{"formula": "amorphous TiO₂ surface bearing 4.1 OH groups per nm²", "case": "inhibitor layer of 3-hexyne (bound by hexyne + H* → C6H11*), 1.46 nm² cell", "xc": "ωB97M-V//r²SCAN+rVV10", "remark": "r2SCAN+rVV10 missed its lab check on layers' densities and losses; one patch of a glass that a learned potential made; sensitive to the site", "saturation density of molecules, until sites are exhausted or further molecules bind over 0.7 eV more weakly than the first [molecules per nm²]": 3.4}
{"formula": "gaseous BH3(CO)", "case": "name: carbonyltrihydridoboron", "xc": "ωB97M-V without VV10//ωB97X-D3(BJ)", "remark": "not checked against measurements", "static isotropic electronic polarizability α_iso [Å³]": 5.00}
{"formula": "HNEtMe adsorbed on bare Mo(110)", "case": "coverage 0.89 per nm², intact", "xc": "rev-vdW-DF2", "remark": "the same calculation in r2SCAN+rVV10 missed its lab check", "adsorption energy (negative if bound) [eV]": -1.32}
{"formula": "Ir", "sg": "Fm-3m", "case": "Sb on Ir's site at the intrinsic stacking fault on (111)", "xc": "r2SCAN", "remark": "not checked against measurements", "segregation energy at the site closest to the fault plane (negative = bound) [eV]": -0.273}